{"formula": "(44-83) twin in WC-type TaN", "xc": "r2SCAN meta-GGA", "remark": "not checked against measurements; a lower structure may exist", "W_sep referenced to bulk-cut surfaces after relaxation [J/m^2]": 4.00}